Simulation summary

formula	symmetry	method	result
Ga₃Pd₂Sr	P6/mmm	r²SCAN	Sr 4d contribution to N(EF) in states per eV per Sr atom 0.57; Pd 4d contribution to N(EF) in states per eV per Pd atom 0.29; Ga 4s contribution to N(EF) in states per eV per Ga atom 0.047; Ga 4p contribution to N(EF) in states per eV per Ga atom 0.50
AuGa₂PdSr	P4/nmm	r²SCAN	Sr 4d contribution to N(EF) in states per eV per Sr atom 0.52; Pd 4d contribution to N(EF) in states per eV per Pd atom 0.21; Au 5d contribution to N(EF) in states per eV per Au atom 0.10; Ga 4s contribution to N(EF) in states per eV per Ga atom 0.056; Ga 4p contribution to N(EF) in states per eV per Ga atom 0.60
AgIrMg₃	Cmcm	r²SCAN	Ir 5d contribution to N(EF) in states per eV per Ir atom 0.51; Ag 4d contribution to N(EF) in states per eV per Ag atom 0.041
LaScZn₃	Cmcm	r²SCAN	La 5d contribution to N(EF) in states per eV per La atom 1.19; La 4f contribution to N(EF) in states per eV per La atom 0.14; Sc 3d contribution to N(EF) in states per eV per Sc atom 1.09; Zn 3d contribution to N(EF) in states per eV per Zn atom 0.012
Mn₂Ni₅Zn₂	C2/m	r²SCAN	Mn 3d contribution to N(EF) in states per eV per Mn atom 0.24; Ni 3d contribution to N(EF) in states per eV per Ni atom 0.44; Zn 3d contribution to N(EF) in states per eV per Zn atom 0.007
Au5Zn4Ga	P4/mmm	r²SCAN	Au 5d contribution to N(EF) in states per eV per Au atom 0.055; Zn 3d contribution to N(EF) in states per eV per Zn atom 0.004; Ga 4s contribution to N(EF) in states per eV per Ga atom 0.17; Ga 4p contribution to N(EF) in states per eV per Ga atom 0.26
Nb2CuIn	P4/mmm	r²SCAN	Nb 4d contribution to N(EF) in states per eV per Nb atom 1.16; Cu 3d contribution to N(EF) in states per eV per Cu atom 0.22; In 5s contribution to N(EF) in states per eV per In atom 0.011; In 5p contribution to N(EF) in states per eV per In atom 0.25
CrPd₂Pt	I4̄m2	r²SCAN	Cr 3d contribution to N(EF) in states per eV per Cr atom 1.07; Pd 4d contribution to N(EF) in states per eV per Pd atom 0.66; Pt 5d contribution to N(EF) in states per eV per Pt atom 0.84
Hf3Ni2Zn9	Immm	r²SCAN	Hf 5d contribution to N(EF) in states per eV per Hf atom 0.84; Ni 3d contribution to N(EF) in states per eV per Ni atom 0.44; Zn 3d contribution to N(EF) in states per eV per Zn atom 0.013
Hf₂MoZn	P4/mmm	r²SCAN	Hf 5d contribution to N(EF) in states per eV per Hf atom 0.80; Mo 4d contribution to N(EF) in states per eV per Mo atom 0.88; Zn 3d contribution to N(EF) in states per eV per Zn atom 0.020
GaSb₃Zr₂	P4̄m2	r²SCAN	Zr 4d contribution to N(EF) in states per eV per Zr atom 0.53; Ga 4s contribution to N(EF) in states per eV per Ga atom 0.043; Ga 4p contribution to N(EF) in states per eV per Ga atom 0.23; Sb 5s contribution to N(EF) in states per eV per Sb atom 0.009; Sb 5p contribution to N(EF) in states per eV per Sb atom 0.17
CoGa₅Tb	P4/mmm	r²SCAN	Tb 5d contribution to N(EF) in states per eV per Tb atom 0.29; Co 3d contribution to N(EF) in states per eV per Co atom 0.50; Ga 4s contribution to N(EF) in states per eV per Ga atom 0.030; Ga 4p contribution to N(EF) in states per eV per Ga atom 0.16